{"formula": "Al2InN4Y", "sg": "#82", "case": "(001) plane strained biaxially by +4.5%, remaining dimensions unchanged", "xc": "DFT (r2SCAN)", "remark": "without LO-TO splitting", "top zone-centre optical mode [cm-1]": 612}
{"formula": "ordered Hf0.5Ti0.5Te2", "sg": "#10", "xc": "rVV10", "remark": "without LO-TO splitting", "top zone-centre optical mode [cm-1]": 224}